{"formula": "SrMg2F6", "sg": "P-31m", "xc": "DFT-HSE06", "calculated electronic band gap [eV]": 9.4}